First-principles data

r2SCAN predicts that TiAl2 (space group Cmmm) (-3.6% biaxial strain in the (001) plane) has a N(E) within ~0.2 eV of EF of 0.360 states/eV per atom, a strain energy per atom of 32.72 meV/atom and an average in-plane normal stress (+ tensile, − compressive) of -9.824 GPa.
r2SCAN gives NbCrCN (space group P3m1, trigonal) a N(E) within ~0.2 eV of EF of 0.184 states/eV per atom and a mean Fermi speed of 2.718 10⁵ m/s.
LDA gives Ru3Co (space group Imm2) a N(E) within ~0.2 eV of EF of 1.127 states/eV per atom, a mean Fermi speed of 3.687 10⁵ m/s and a maximum site-projected spin moment of 0.000 Bohr magnetons.
LDA (VWN) predicts that a freestanding sheet of CrSe2 has a N(E) within ~0.2 eV of EF of 0.877 states/eV per atom, a spin polarization near the Fermi level of 88.86 % and a maximum site-projected spin moment of 2.303 Bohr magnetons.
PBEsol+D3(BJ) gives Cu3Zn2Al5 (space group Cm) a N(E) within ~0.2 eV of EF of 0.268 states/eV per atom.
PBE predicts that Nb4CNS2 (space group P-3m1) has a N(E) within ~0.2 eV of EF of 0.548 states/eV per atom.
WC predicts that CoAgCu2Al6 (space group P3m1, trigonal) ([1-100]–[11-20] shear strain: +4.5%) has a N(E) within ~0.2 eV of EF of 0.205 states/eV per atom.
r2SCAN gives TaMoPt2 (space group Pmm2, orthorhombic) (lattice fixed to that of WMoPt2) a N(E) within ~0.2 eV of EF of 0.415 states/eV per atom and a mean Fermi speed of 5.824 10⁵ m/s.